Zn3Ga2Si3N8 (space group Cmm2), neutral Zn-on-Ga antisite (next to 2 N), 32-atom cell by vdW-DF-C09 (remark: doubtful) → calculated widest gap near the Fermi level 0.829 eV
Zr4N (space group Pm-3m) by PBEsol → density of states within about 0.4 eV of the Fermi level 0.842 states/eV per atom
(11-20) In2AlNAs2 surface (space group P3m1), 5.9 Å thin film by SG4 → electron affinity 4.36 eV
BaAuNiSn2, film with its surfaces parallel to the (100) planes, ~9 Å thick, indexed on the ordered crystal's axes by r²SCAN → density of states within about 0.2 eV of the Fermi level 0.700 states/eV per atom
Mn3Ir (space group Pm-3m), neutral Mn-on-Ir antisite, 32-atom cell by r²SCAN → mean outward shift of the defect site's first shell of neighbours 0.011 Å, largest shift of a host atom 0.011 Å
TiNb3Ga2 (space group Cmmm) by r²SCAN → density of states within about 0.2 eV of the Fermi level 0.699 states/eV per atom
ordered Cd0.5Hg0.5S0.25Te0.75 (space group P1), neutral V_Hg defect (next to 2 S and 2 Te), 32-atom simulation cell by HSE06 → calculated widest gap near the Fermi level 0.810 eV, calculated gap between filled and empty levels 0.000 eV
ordered Sn0.5Si0.5O2 (space group C2221) by AM05 → mean electron mass 0.57 m_e